SevenNet-0 (machine-learned potential) run on RuSi2 in I4/mcm finished: formation energy = -0.43 eV per atom; vs expt.: RuSi2 (phase not stated): formation enthalpy = -16 kcal/mol (298 K)
r²SCAN run on CNNbTi in R-3m finished: formation energy = -1.24 eV per atom
r²SCAN-L run on LaScSb in I4/mmm finished: formation energy = -0.96 eV per atom
r²SCAN+rVV10 run on Fe2O5Sr3 in Immm (remark: doubtful: it includes the strain energy of another functional's geometry) finished: formation energy = -2.43 eV per atom
r²SCAN run on CdTe4Zn3 in Pm finished: formation energy = -0.55 eV per atom
MACE-MPA-0 (machine-learned potential) run on Ag2HgSiTe4 in Pmn2_1 finished: formation energy = -0.15 eV per atom
vdW-DF-cx run on ScGe2TaO8 in I-4m2 finished: formation energy = -2.47 eV per atom
SevenNet-0 (machine-learned potential) run on Al2In3Sb6Ti in Pmm2 finished: formation energy = -0.08 eV per atom